HfGa₂ in I4₁/amd / r2SCAN / elastic stiffness C11: 203 GPa / elastic stiffness C12: 81.8 GPa / elastic stiffness C13: 67.7 GPa / elastic stiffness C33: 192 GPa / elastic stiffness C44: 73.0 GPa / elastic stiffness C66: 88.8 GPa